Calculated properties

With r2SCAN+U, we obtain for the (311) surface plane of Sc3IrV4O16 in C2/m (on: cation) an adsorption energy of H2O on a metal or metalloid ion of -1.58 eV, an adsorption energy of NH3 on a metal or metalloid ion of -2.49 eV and an adsorption energy of H2O on a metal or metalloid ion less that of NH3 of 0.91 eV.

With r2SCAN+rVV10, we obtain for CsZn2ScS4 in P-3m1 an energy of formation of -1.46 eV per atom.

In experiments on SnSe (Cmcm), the formation enthalpy is -94.5 kJ/mol (β, 298 K). Calculations on β-tin(II) selenide with r2SCAN+rVV10 yield an energy of formation of -0.46 eV per atom.

Calculations on LaZr4SbN2 in Cmcm with r²SCAN yield a volume of 19.9 Å³ per atom.

Calculations on GeSi9 in I-4 with HSE06+D3 yield a volume of 19.8 Å³ per atom.

With r²SCAN, we obtain for GaSiCN in P3m1 an energy above competing phases of 96 meV/atom.

With r²SCAN, we obtain for Ba3SrZr2Nb2O12 in R-3 a volume of 14.9 Å³ per atom.

With r2SCAN+rVV10, we obtain for HgIn2Se4 in I-4 an energy of formation of -0.58 eV per atom.

Calculations on Mn10AlSi9N20 in I-4 with r²SCAN yield a bulk modulus of 192 GPa.

With r²SCAN, we obtain for Nb3Pd2Se2S4 in R3m (spin-paired calculation) a density of 6.22 g/cm³, a cohesive energy of 4.98 eV/atom and a states at Fermi level of 0.76 per eV per atom.

Calculations on the (010) surface plane of Li6Cd2ZnSi3Se12 in Pmn21 (against: water) with HSE06, as a correction to r2SCAN+rVV10 yield an ionisation energy by HSE06 of 6.18 eV and an electron affinity by HSE06 of 3.15 eV.

With r2SCAN+rVV10, we obtain for CsNbWO5F2 in P21 an energy of formation of -2.83 eV per atom.

Calculations on Cs2SiTe3 in C2/m with r2SCAN+rVV10 yield a volume of 43.6 Å³ per atom.

Calculations on Tl2MoO6 in P2/c with r²SCAN yield a volume of 13.3 Å³ per atom.

Calculations on the (110) surface plane of In3AlAs4 in P-43m with r2SCAN+rVV10 yield a surface energy of 0.75 J/m².

Calculations on MgZr4C2N3 in Immm with r²SCAN yield a volume of 12.2 Å³ per atom.